Computed values

At the optB88-vdW//rev-vdW-DF2 level, CH3CH2CHC* → CH3CHCHC* + H* on the Si-terminated C54-TiSi2(111) surface (remark: the same calculation in rev-vdW-DF2 missed its lab check) shows an activation barrier from the adsorbed reactant of 1.10 eV. According to optB88-vdW//rev-vdW-DF2, decomposition of adsorbed CH3C(C)O to adsorbed CH3CO and adsorbed atomic carbon on the Ru(0001) surface (remark: the same calculation in rev-vdW-DF2 missed its lab check) has an activation barrier from the adsorbed reactant of 0.51 eV. At the r2SCAN+rVV10//rev-vdW-DF2 level, *CH3CCH → *CH2CCH + *H on the Al/Ir-terminated IrAl(110) facet (remark: the same calculation in rev-vdW-DF2 missed its lab check) shows an activation barrier from the adsorbed reactant of 1.03 eV and an energy of the transition state relative to the gas-phase reactant of -2.00 eV. At the optB88-vdW//rev-vdW-DF2 level, the reaction Mo((CH3)3CN)2(N(CH3)2)2* → Mo((CH3)3CN)(N(CH3)2)2* + (CH3)3CN* on Mo(111) (remark: the same calculation in rev-vdW-DF2 missed its lab check) shows an activation barrier from the adsorbed reactant of 0.09 eV and an energy of the transition state relative to the gas-phase reactant of -4.60 eV. At the optB88-vdW//rev-vdW-DF2 level, SiI2CH3(a) → SiICH3(a) + I(a) on the Cu(111) facet (remark: the same calculation in rev-vdW-DF2 missed its lab check; the saddle is mainly another motion than the bond's breaking; further bonds break past the saddle; the top lies below the separated reactants or products) shows an activation barrier from the adsorbed reactant of 0.31 eV. At the rev-vdW-DF2 level, the reaction P2* → 2 P* on Al-terminated γ-TiAl(110) (remark: this method missed its lab check) shows an activation barrier from the adsorbed reactant of 0.50 eV. According to optB88-vdW//rev-vdW-DF2, TaF4* → TaF3* + F* on the Al-terminated Al3Ta(110) surface (remark: the same calculation in rev-vdW-DF2 missed its lab check) has an activation barrier from the adsorbed reactant of 0.49 eV. At the RPBE//rev-vdW-DF2 level, the reaction CH3CO* → CH3C* + O* on Al/Rh-terminated RhAl(110) shows an activation barrier from the adsorbed reactant of 1.38 eV. At the optB88-vdW//rev-vdW-DF2 level, the loss of one Cl atom from adsorbed ZnCl2 to the Rh(111) surface, leaving ZnCl* and Cl*, at a zinc precoverage of 11.9 atoms per nm² (periodic surface cell of 1.01 square nanometres) (remark: the same calculation in rev-vdW-DF2 missed its lab check on clean surfaces' barriers; the surface itself rearranges; an adsorbed state may be short-lived) shows an activation barrier from the adsorbed reactant of 0.01 eV. At the RPBE//rev-vdW-DF2 level, CH4(a) → CH3(a) + H(a) on the Ni(111) facet shows an activation barrier from the adsorbed reactant of 1.14 eV and an energy of the transition state relative to the gas-phase reactant of 1.21 eV. According to RPBE//rev-vdW-DF2, *AlH2Cl → *AlH2 + *Cl on the Al/Co-terminated CoAl(110) facet has an activation barrier from the adsorbed reactant of 1.06 eV and an energy of the transition state relative to the gas-phase reactant of -1.90 eV. At the r2SCAN+rVV10//rev-vdW-DF2 level, the reaction SiF3N(CH3)2* → N(CH3)2* + SiF3* on Si-terminated hexagonal MoSi2(10-11) (remark: the same calculation in rev-vdW-DF2 missed its lab check; the saddle is mainly another motion than the bond's breaking) shows an activation barrier from the adsorbed reactant of 0.46 eV and an energy of the transition state relative to the gas-phase reactant of -0.09 eV.